KICl2 (P63/mmc, hexagonal), (11-20) surface plane, 12.5 Å film by SCAN+rVV10 → EA 3.7 eV
ZnAcAsO (P4/nmm, tetragonal), (100) surface plane, 8.3 Å film by DFT-HSE06 → EA 2.2 eV
Na2HgSe2 (I4/mmm), (100) surface, 10.6 Å film by DFT-HSE06 → EA 3.3 eV
CoTeI (C2/m, monoclinic), two-dimensional crystal, 2 layers by TM → EA 4.2 eV